At the SCAN level, TaNb2W4Al (P4/mmm) (+2.4% biaxial strain in the (110) plane) shows a density of electronic states g(E) within roughly 0.2 eV on either side of the Fermi level of 0.873 states/eV per atom.

At the DFT-PBEsol level, a 2D sheet of CuSn3O4 (+1.5% in-plane uniaxial strain perpendicular to the shortest lattice vector) shows a density of electronic states g(E) within roughly 0.2 eV on either side of the Fermi level of 0.215 states/eV per atom, a spin polarization P close to the Fermi level of 12.94 %, a max. atomic spin moment ms of 0.276 μ_B, a total energy per atom referenced to zero strain of 1.659 meV/atom and a uniaxial stress as force per unit width (positive for tension) of 1.111 N/m.

At the DFT-PBE level, TaMnB4 (No. 160) ((0001) biaxial strain, ε∥ = +2%, ε⊥ = 0) shows a density of electronic states g(E) within roughly 0.2 eV on either side of the Fermi level of 0.396 states/eV per atom, a spin polarization P close to the Fermi level of 20.41 % and a max. atomic spin moment ms of 1.627 μ_B.

According to LDA (VWN), NbSnS4 (No. 187) has a density of electronic states g(E) within roughly 0.2 eV on either side of the Fermi level of 0.549 states/eV per atom.

According to rSCAN, TiNiSi2 (No. 123) (uniaxial strain ∥ [001]: +0.8%) has a density of electronic states g(E) within roughly 0.2 eV on either side of the Fermi level of 0.455 states/eV per atom and an average band velocity magnitude at EF of 4.516 10⁵ m/s.

According to DFT (LDA), WC-type NbN (No. 187) has a density of electronic states g(E) within roughly 0.2 eV on either side of the Fermi level of 0.123 states/eV per atom.

According to WC, Ba2Au2CS (P-6m2) (on the lattice of Ba2Ag2CS) has a density of electronic states g(E) within roughly 0.2 eV on either side of the Fermi level of 0.189 states/eV per atom.

At the rev-vdW-DF2 level, ordered Si2.5Ge0.5C2 (No. 160) shows a density of electronic states g(E) within roughly 0.2 eV on either side of the Fermi level of 0.187 states/eV per atom.